{"compound": "Mg2Au", "space_group": "Pnma", "system": "neutral Mg_i, 24 atoms per supercell", "method": "PBEsol", "N(E) within ~0.4 eV of E_F [states/eV per atom]": 0.305}
{"compound": "TaNbV2O10", "space_group": "P1", "system": "neutral Vac_O (site 8 of 10), 28 atoms per supercell", "method": "r²SCAN", "net spin magnetic moment per cell [μ_B]": 2, "highest spin moment of any atom [μ_B]": 0.800}
{"compound": "Fe3PtPd2(110) surface", "space_group": "Pmmm", "system": "4.3 Å slab", "method": "BEEF-vdW", "workfunction [eV]": 5.01}
{"compound": "Sc2NO(001) surface", "space_group": "C2/c", "system": "8.9 Å slab", "method": "r²SCAN", "surface formation energy [J/m²]": 1.39}